We ran r²SCAN+rVV10 on the reaction Hf(NMe2)4 → Hf(NMe2)3* + NMe2* (Hf(NMe2)4 = tetrakis(dimethylamido)hafnium) on clean W(110) (surface cell area 1.13 nm²) and found that its Bader partial charge on the reacting W atom in the transition-state structure is 0.35 e, its Bader partial charge on the reacting Hf atom in the transition-state structure is 2.04 e and its Bader partial charge on the reacting N atom in the transition-state structure is -1.20 e.